Task: estimate the ωB97X-D3(BJ) result for TiI4 + CH3SH → Ti(CH3S)I3 + HI (gas-phase protonolysis).
Answer: length of the newly formed Ti–S bond in the first product 2.20 Å, Mayer bond order between the newly bonded Ti and S atoms in the first product 1.35, first product's Hirshfeld charge on titanium 0.20 e, H–I internuclear separation for the new bond in the second-listed product 1.61 Å and Mayer bond order between the newly bonded H and I atoms in the second product 0.99